Simulation summary

Formula & System & Method & Remark & Quadrupole coupling C_Q of ¹⁷O [MHz] & Field-gradient asymmetry η \\
\hline
amorphous oxide with a metal composition of In:Ga:Zn = 3:1:1 & O atom (bonded to 2 In, 1 Ga and 1 Zn; 3.04 Å from the defect) at an O vacancy holding two H (charge 0; as two H on metals; the missing O was bonded to 1 In and 3 Zn; nearest metals Zn at 1.9 Å, Zn at 2.1 Å, In at 2.1 Å, Zn at 2.8 Å and Zn at 3.3 Å) & r²SCAN & such values missed their lab check; a learned potential made the glass & 2.25 & 0.78 \\